Simulation summary

The reaction Si-O + CH3OH → Si-OCH3 + H-O of one molecule with one Si-O bond in SiCO glass without hydrogen (carbon content 9 at.%, represented by Si42C10O64) (encounter complex before reaction at one typical 1.63 Å bond, first shell of attacked Si: 4 O, of departing O: 2 Si, angle at O 134°) was studied in r2SCAN+rVV10 (remark: the glass is a bond-switching model), where its net atomic charge on the attacked Si (Bader) equals 3.26 e, its net Bader charge on the departing O equals -1.63 e, its Bader charge on the O atom of the molecule equals -1.18 e and its atoms-in-molecules (AIM) net charge of the transferred hydrogen equals 0.63 e.

Within r2SCAN+rVV10, the reaction Si-O + HBr → Si-Br + H-O of one molecule with one Si-O bond in amorphous Si4O5N2 network (at one 1.64 Å bond picked for a low transition state and for a low product, with the attacked Si bonded to 3 O and 1 N, and the leaving O to 2 Si at an angle of 94° to the bond, in the product) (remark: a learned potential made the glass) is found to have a net atomic charge on the attacked Si (Bader) of 3.07 e, a net Bader charge on the departing O of -1.50 e, a Bader charge on the Br atom of the molecule of -0.67 e and an atoms-in-molecules (AIM) net charge of the transferred hydrogen of 0.68 e.

Within r2SCAN+rVV10, the reaction Si-C + H2S → Si-SH + H-C of one molecule with one Si-C bond in amorphous Si40O40N18C10H14 cell representing SiOCN with 11 at.% H (at one 1.88 Å bond picked as typical, with the attacked Si bonded to 2 O, 1 N and 1 C, and the leaving C to 2 H and 2 Si at angles of 106°, 106° and 129° to the bond, in the product) (remark: the glass is a bond-switching model) is found to have a net atomic charge on the attacked Si (Bader) of 3.04 e, a net Bader charge on the departing C of -0.72 e, a Bader charge on the S atom of the molecule of -0.58 e and an atoms-in-molecules (AIM) net charge of the transferred hydrogen of -0.07 e.

Within r2SCAN+rVV10, the reaction Si-H + NH3 → Si-NH2 + H2 of one molecule with one Si-H bond in silicon-rich hydrogenated amorphous silicon nitride (SiN:H) with 13% H (modelled as Si52N56H16) (at one 1.49 Å bond picked for a low transition state, with the attacked Si bonded to 2 H and 2 N, and the leaving H to 1 Si, before the molecule comes) (remark: the glass is a bond-switching model) is found to have a net atomic charge on the attacked Si (Bader) of 2.90 e and a net Bader charge on the departing H of -0.68 e.